Simulation summary

At the r²SCAN+rVV10 level, a 2D form of alpha-plumbous oxide in #129 (3 layers) shows an ionization potential of 4.37 eV.

According to GGA-PBEsol, the (100) surface of SiO2 in I41/amd (3.5 Å film) has an ionization potential of 8.10 eV. Experimentally, SiO2 (amorphous) has an ionisation energy of 9.4 eV.

According to MACE-MPA-0 (machine-learned potential), a neutral tin-on-cadmium antisite defect (SnCd) in Cd2Sn3O8 in #12 (26-atom cell, from the pure elements) has a defect formation energy of 0.24 eV.

At the PET-MAD-S 1.6 (machine-learned potential) level, PbSnSTe (100) in #59 (6.5 Å film) shows a surface energy of 0.50 J/m².

At the BLYP level, Cu3Sn (0001) in #194 (6.4 Å film) shows a surface energy of 0.77 J/m².

At the PET-OMat-S (machine-learned potential) level, zinc at the gold position (ZnAu) (next to 8 Au and 4 Pt) in PtAu in #123 (1 in 12) shows a substitution energy of -0.92 eV.

According to HSE06@PBE, BaAg2SnSe4 in #23 has a calculated band gap of 0.93 eV. In the lab, it shows a band gap of 1.42 eV (orthorhombic).

According to vdW-DF-cx, Ag2HgSiTe4 (100) in #121 (15.5 Å film) has a calculated smallest direct gap of 0.820 eV.

According to PW91, TiVC2 in #166 (remark: doubtful: it includes the strain energy of another functional's geometry) has an energy of formation of -0.72 eV per atom.

At the PET-OMat-S+D3(BJ) (machine-learned potential) level, a sheet of LaNbN2Cl2 in R3m (2 layers) shows a cleavage energy of 0.31 J/m².

At the GGA-PBEsol level, bismuth at the tin position (BiSn) in MgSnSb2 in #160 (1 in 7) shows a substitution energy of 0.49 eV.

According to PBE+D3(BJ), the neutral tellurium vacancy (VTe) (site 5 of 6) in Bi3SbTe6 in #8 (30-atom cell) has a mean outward shift of the defect site's first shell of neighbours of -0.153 Å and a largest shift of a host atom of 0.333 Å.